{"formula": "wurtzite AlN", "sg": "P63mc", "case": "Be on Al's site, charge 0, spin 1/2, about C3v symmetry, nucleus: Al with 4 N at 1.89 to 1.91 Å, 4.97 Å from the atom with the most spin, mean of 3 alike", "xc": "PBEsol on HSE06 geometries", "remark": "the isotropic part lacks core polarization", "isotropic ²⁷Al hyperfine coupling a [MHz]": 1.34, "axial ²⁷Al hyperfine coupling b (A∥ = a + 2b) [MHz]": 1.02}